Computed values

Crystal  Case  Theory  Mean anion–cation relative displacement [Å]  Path-averaged dynamical charge of the anion [e]
polar orthorhombic HfO2 (space group 29) with cation-site Ca at 6.25% and compensating O vacancies on 3.12% of the O sublattice  (111)-oriented film at +2% epitaxial strain, biaxial, one Hf30Ca2O62 special quasirandom structure, uniform switching in which polar layers become spacers and vice versa  r²SCAN+rVV10  0.439  -1.95